DFT results

## rhombohedral Al₂O₃(011̄2) covered by monoclinic ZnSiO₃(100)
r2SCAN+rVV10 with HSE06 band edges results
valence offset (film less substrate): -1.20 eV
conduction offset (film less substrate): -3.85 eV

## film of trigonal SrMg₂Bi₂(101̄1) on hexagonal BeO(112̄0)
r2SCAN+rVV10 results
work of separation: 0.341 J/m²
shortest distance across: 2.26 Å
interface dipole: 0.564 eV

## Ga on top of SiGe(110)
r2SCAN meta-GGA results
interface energy: 0.810 J/m²

## film of SiO₂(110) [I4̄2d] on orthorhombic Si₂CN₄(100)
r2SCAN+rVV10 results
work of separation: 1.01 J/m²
shortest distance across: 1.62 Å
interface dipole: 0.260 eV

## interface between IrPd and a-ZrO₂
r2SCAN with HSE06 band edges results
remark: a learned potential made the glass; doubtful
hole barrier: 3.17 eV

## film of hexagonal GaN(101̄0) on orthorhombic Ag₃PS₄(110)
r2SCAN+rVV10 results
work of separation: 0.943 J/m²
shortest distance across: 2.14 Å
interface dipole: -0.152 eV

## Pd on top of InGaAs₂(110)
r2SCAN with HSE06 band edges results
remark: this method failed a lab check: a barrier's change between two contacts on one III–V crystal; this method failed a lab check: a barrier's change between two nitrides or other such compounds on Si or Ge
electron barrier: 0.0513 eV
hole barrier: 0.468 eV

## cubic InP(110) covered by PbFCl-type BaHCl(001)
r2SCAN+rVV10 with HSE06 band edges results
valence offset (film less substrate): -1.25 eV
conduction offset (film less substrate): 1.80 eV

## LaAlₓSc₁₋ₓO₃ (x = 0.25)/PbHfO₃, pseudomorphic on NdScO₃(001)
a dielectric-dependent hybrid with spin–orbit coupling results
remark: this method failed a lab check: barrier for electrons
electron barrier from the first layer into the second: -2.51 eV

## film of orthorhombic NbB(010) on triclinic HfZrO₄(001) [baddeleyite (001)]
r2SCAN+rVV10 results
remark: this method failed a lab check: work of separation
work of separation: 2.65 J/m²

## film of rhombohedral SrCN₂(112̄0) on tetragonal Cu₂ZnGeSe₄(101)
r2SCAN+rVV10 results
work of separation: 1.23 J/m²
shortest distance across: 1.91 Å
interface dipole: -2.49 eV

## film of orthorhombic AuSn₄(010) on scheelite-type HfGeO₄(112)
r2SCAN+rVV10 results
shortest distance across: 2.13 Å
interface dipole: -0.776 eV

## film of cubic LiCl(100) on orthorhombic Ba₂ZnBi₂(010)
r2SCAN+rVV10 results
work of separation: 0.332 J/m²
shortest distance across: 2.96 Å
interface dipole: -0.449 eV

## film of tetragonal SrHBr(001) on cubic BaZrO₃(100)
r2SCAN+rVV10 results
work of separation: 0.522 J/m²
shortest distance across: 2.98 Å
interface dipole: -0.435 eV

## Pcca BiGaO3(001) on P21/c TaON(100)
r2SCAN+rVV10 with HSE06 band edges results
valence offset (film less substrate): 0.426 eV
conduction offset (film less substrate): 0.289 eV

## tetragonal CuGaS₂(110) covered by tetragonal InGaSb₂(100) [zincblende (110)]
r2SCAN+rVV10 with HSE06 band edges results
valence offset (film less substrate): 1.05 eV
conduction offset (film less substrate): -1.02 eV

## orthorhombic PbZrO₃(001) covered by tetragonal Ba₂ZrO₄(001)
r2SCAN+rVV10 with HSE06 band edges results
valence offset (film less substrate): -0.552 eV
conduction offset (film less substrate): 0.525 eV

## bcc V(110)/tetragonal CuInSe₂(110) stack
r2SCAN+rVV10 with HSE06 band edges results
remark: this method failed a lab check: a barrier's change between two metals on one substrate
electron barrier: -0.468 eV
hole barrier: 1.21 eV

## film of fcc Ag(110) on cubic Cu₃NbS₄(110), fit 3
r2SCAN+rVV10 results
remark: this method failed a lab check: work of separation
work of separation: 0.962 J/m²

## antifluorite Ir₂P(110)/double perovskite Ca₃WO₆(010) stack
r2SCAN+rVV10 with HSE06 band edges results
remark: this method failed a lab check: a barrier's change between two metals on one substrate
electron barrier: 1.31 eV
hole barrier: 3.31 eV

## monoclinic Nb₂O₅(111) covered by orthorhombic antiperovskite Sr₃SiO(010)
r2SCAN+rVV10 with HSE06 band edges results
valence offset (film less substrate): 3.94 eV
conduction offset (film less substrate): 0.514 eV

## tetragonal Bi₂O₂Te(112) covered by hexagonal BN(0001)
r2SCAN+rVV10 with HSE06 band edges results
valence offset (film less substrate): -2.57 eV
conduction offset (film less substrate): 2.74 eV

## film of rock-salt KI(100) on tetragonal Zr₃GeO₈(001)
r2SCAN+rVV10 results
work of separation: 0.397 J/m²
shortest distance across: 2.96 Å
interface dipole: -1.00 eV

## film of cubic RbF(100) on cubic CaS(100), fit 2
r2SCAN+rVV10 results
work of separation: 0.299 J/m²
shortest distance across: 2.29 Å
interface dipole: -1.96 eV